Simulation summary

Formula & Space group & Case & Theory & Remark & Result \\
\hline
c-boron nitride & - & carbon-carbon pair (CB–CB) & HSE06 & some electrons of C_B–C_B(-4) may be the host's own; C_B–C_B(-4) may not be converged; shallow levels aren't counted & minimum stable defect charge q -4 e \\
intermetallic V3Co & No. 223 & v_V migration, path: the easiest & r2SCAN on a learned potential's paths & - & migration energy ΔE_m 0.22 eV \\